Computed values

Crystal, System, Theory, Remark, Result
As substituting for Ga near the interface between Al2O3 and As-terminated GaAs(001), "8.1 Å into the GaAs from interface 2, lower As-terminated (001) GaAs surface against Al2O3, 4 As nearest neighbours", HSE, one site in one model; this method missed its lab check, "Fermi contact coupling of 75As at the atom carrying the most spin, charge state +1 325.4 MHz"
interstitial H near the interface of Al2O3 on cation-terminated In0.5Ga0.5As(001), "4.3 Å into the In0.5Ga0.5As from interface 1, the upper cation-terminated (001) face of In0.5Ga0.5As against Al2O3, bonded to 1 As at charge +1, bonded to 1 Ga at charge -1", HSE, one site in one model; this method missed its lab check, "Fermi contact coupling of 75As at the atom carrying the most spin, charge state 0 407.0 MHz"
In vacancy near the interface of pseudomorphic In0.5Ga0.5As on InP(001), "8.1 Å deep in In0.5Ga0.5As, measured from interface 1, 4-fold coordinated by As", HSE, one site in one model; this method missed its lab check, "Fermi contact coupling of 75As at the atom carrying the most spin, charge state -2 313.7 MHz"